ScY2Ga2N5 (R3m, rhombohedral) by r²SCAN+D3(BJ) => effective mass of electrons 0.23 m0
CdGa2O4 (cadmium gallate) (Imma, orthorhombic) by DFT (PBEsol) => effective mass of electrons 0.18 m0
KInCl4 (I-4, tetragonal) by MS2 => effective mass of electrons 0.68 m0
NaLiSeO4 (I-4, tetragonal) by DFT (LDA) (remark: doubtful: it relaxed to a cell whose proportions differ from the given one's by over 8%) => effective mass of electrons 0.72 m0
Sr3CaSiGeO8 (C2, monoclinic) by DFT (PBEsol) => effective mass of electrons 0.41 m0
SnZr2Se3S3 (P1, triclinic) by r²SCAN+D3(BJ) => effective mass of electrons 0.47 m0
Na2SnGeTe4 (Fmm2) by r²SCAN+D3(BJ) => effective mass of electrons 0.27 m0
Pb7S2Se2Te3 (C2/m, monoclinic) by DFT (r2SCAN) (remark: doubtful) => effective mass of electrons 0.17 m0
Mg2PbSnTe4 (P2/m) by hybrid DFT (HSE06) (remark: doubtful: the gap is so narrow that the bands may be inverted) => effective mass of electrons 0.19 m0
In3GaAl2P2As4 (P1, triclinic) by DFT (LDA) => effective mass of electrons 0.06 m0
GaAl2BN4 (P3m1, trigonal) by DFT (PBEsol) => effective mass of electrons 0.32 m0
LiHfPtAl (F-43m, cubic) by LAK => effective mass of electrons 1.44 m0
In4AlP4Sb (R3m, rhombohedral) by DFT (r2SCAN) => effective mass of electrons 0.08 m0
Mg2CdZn2Se5 (R3m, rhombohedral) by DFT (PBEsol) => effective mass of electrons 0.12 m0
Ba2ZnO2Cl2 (C2/m, monoclinic) by HISS+SOC => effective mass of electrons 0.45 m0
Zn2OS (I-42d, tetragonal) by HISS => effective mass of electrons 0.23 m0